According to HSE06, the S_O-N_i associate in monoclinic HfO2 (remark: S_O–N_i(-1) can rearrange into a lower defect; S_O–N_i can rearrange into a lower defect; a level of S_O–N_i may be missing) has a net spin moment (charge -1) of 0 μB.

According to HSE06, Sn on In's site in InGaZnO4 (P2/m) (an ordered alloy) has a net spin moment (charge +1) of 0 μB.